First-principles data

[DFT (r2SCAN)] Sc3As (space group Cmcm): rigidity modulus = 48.4 GPa, Young's modulus (Y) = 120 GPa, lateral contraction ratio ν = 0.24, mass density = 4.04 g cm⁻³, hydrostatic bulk modulus = 75.9 GPa, universal anisotropy index (5G_V/G_R + K_V/K_R − 6) = 0.19